When the Sr-Zr-Ni-Ga compound SrZrNi2Ga2 (Imm2, #44) (under an applied pressure of 0.5 GPa) is calculated with PET-OMat-S (machine-learned potential), the volume per atom is 19.0 Å^3/atom.